1. Tl2ReCl2Br4 (001) surface (space group C2/m, #12), t_film = 17.7 Å: DFT-HSE06 (remark: not the ground state) electron affinity 4.29 eV
2. La2YLuO4Te2 (space group Amm2, #38): DFT-PBEsol bulk modulus 80 GPa